Ti2N2O [Cmc2_1] by PBEsol => volume 16.3 Å³ per atom
Ba3WS6 [Fm-3m], at 3 GPa by PET-OMAD-S (machine-learned potential) => volume 26.9 Å³ per atom